DFT results

Task: estimate the r²SCAN result for cubic In7 Pd3 in Im-3m (uniaxially strained by +1.2% along [001]).
Answer: calculated density 8.610 g cm⁻³, mean distance to the closest neighbouring atom 2.794 Å, shortest Pd–neighbor distance in the first coordination shell 2.778 Å, longest Pd–neighbour distance in the first coordination sphere 2.927 Å and average strain perpendicular to the loading direction -0.317 %